transition-state theory on rev-vdW-DF2//r2SCAN+rVV10 run on bare (100) face of TiN, reaction toluidine → C7H8N* + H* (by C-H scission, on the surface's metal atoms; toluidine = p-toluidine), 1.16 nm² supercell, gas pressure 10 Pa (remark: this method missed its lab check on sticking probabilities) finished: Arrhenius activation energy of the reaction from the adsorbed state (250 °C) = 1.48 eV, log10 of the rate constant of the reaction from the adsorbed state in s⁻¹ (250 °C) = -1.0, log10 of the reverse rate constant in s⁻¹ (250 °C) = 7.8, log10 of the reaction probability per collision (250 °C) = -7.8
r²SCAN run on oxygen interstitial impurity at the (101̄2) twin interface in WC-type TaN, one impurity atom per 0.69 nm² (remark: not checked against measurements) finished: segregation energy from an interstitial site in bulk TaN (negative if bound) (most stable site) = -3.31 eV
r2SCAN+rVV10 run on wz-GaN with Hf and compensating vacancies on 12.5% and 4.17% of the cation lattice sites, respectively, stress-free, Ga₄₀Hf₆N₄₈ SQS supercell, one configuration, monodomain finished: clamped-ion piezoelectric constant e33 = -0.80 C/m², internal-strain part of the piezoelectric constant e33 = 2.23 C/m², clamped-ion elastic constant C33 = 421 GPa
r2SCAN ΔSCF on r2SCAN+rVV10 geometries run on a-InGaZnO₄ with OH coverage of 6.9 nm⁻², Cl atom (bonded to Ta, and to In of the surface) of intact adsorbed TaCl5, coverage 0.86 × 10¹⁴ cm⁻² (remark: its lab check passed, but had no case like this; one small patch, and a learned potential made the glass; the surface is metastable, as it has a lower form; at best metastable, as a reacted form is lower; a bond of the surface opens) finished: core-level Cl 2p3/2 binding energy (from the vacuum level of the adsorbate-free surface, calibrated to one measured line) = 203.70 eV